Computed values

PBEsol gives Ca3Pd2Ga3Ge in P-62m a Voigt–Reuss–Hill shear modulus of 31.37 GPa, an isotropic Young's modulus in the Voigt–Reuss–Hill (VRH) scheme of 81.12 GPa, an elastic stiffness c11 of 108.6 GPa, an elastic stiffness c12 of 49.31 GPa, an elastic stiffness c13 of 47.37 GPa and an elastic stiffness c33 of 86.48 GPa.

r2SCAN gives the (110) surface of LaYAgCu in P4mm (7.5 Å film) an electron work function of 3.08 eV.

rVV10 gives MoVS3Te in #156 a ΔH_f of -0.75 eV per atom.

PBEsol+DMFT predicts that Co3Al4 in #160 has a largest persistent d-electron local moment in the paramagnet of 0.691 μ_B and an instantaneous d-shell moment (maximum over sites) of 1.544 μ_B.

PBEsol gives Fe2CoNi4(11-20) surface in #160 (6.2 Å film) an average nearest-neighbor distance of 2.372 angstrom, a distance between the top and bottom atomic planes of the slab of 4.931 angstrom and a minimum interatomic distance of 2.309 angstrom.

N12 gives In substituting for Nb in ilmenite-type LiNbO3 in R-3 (1 in 8) (remark: doubtful: it includes the strain energy of another functional's geometry) a ΔE_sub of 9.05 eV.

SevenNet-0 (machine-learned potential) predicts that a Co-for-Pd substitution (Co_Pd) in TiPd in #123 (1 in 16) has a ΔE_sub of 0.47 eV.

HSE06 predicts that a Pd-for-Ru substitution (Pd_Ru) in V2Ru in #139 (1 in 9) (remark: doubtful: it includes the strain energy of another functional's geometry) has a ΔE_sub of 1.68 eV.

r2SCAN gives BaLa2O2(100) surface in #139 (8.3 Å film) a surface energy per unit area of 0.58 J/m2.

HSE12 gives a neutral Ru-on-Rh antisite (next to 12 Rh) in RuRh7 in Fm-3m (32-atom cell) an average DOS within approximately ±0.4 eV of the Fermi level of 0.801 states/eV per atom.

DD-r2SCANH predicts that a Re-for-Ge substitution (Re_Ge) (6-fold site) in gamma-trigermanium tetranitride (1 in 12) has a calculated max. energy gap near E_F of 1.802 eV, a calculated energy separation between the highest filled and lowest empty states of 1.802 eV, a cell spin magnetic moment of 3 μ_B and a largest on-site spin moment of 1.754 μ_B.

PBEsol+SOC predicts that an As-for-S substitution (As_S) (next to 1 In, 2 Mg and 1 Sc) in MgScInS4 in #74 (1 in 16) (remark: doubtful) has a cell spin magnetic moment of 0.320 μ_B, a largest on-site spin moment of 0.101 μ_B and a largest single-atom μ_orb (magnitude) of 0.005 μ_B.